In experiments on MgCd3 (ordered hcp, P63/mmc), the electron–phonon coupling constant is 0.33 (approximate, from point-contact EPI function, point-contact spectroscopy). At the r2SCAN level, MgCd3 (space group I4/mmm) shows a resistivity from phonons at 300 K (in the basal plane) of 6.515 μΩ cm, a resistivity from phonons at 300 K (along c) of 6.526 μΩ cm, an electron-phonon coupling constant λ of 0.497 and an electrons' mean free path at 300 K of 13.68 nm.